When Pd₂AlSi [Fm3̄m] is calculated with PBEsol, the logarithmic average phonon frequency ω_log is 11.0 meV, the clean-limit London penetration depth is 39 nm, the clean-limit coherence length is 217 nm, the relative width of the superconducting gap distribution on the Fermi surface is 43 % and the electron–phonon coupling constant times mean square phonon energy is 169 meV².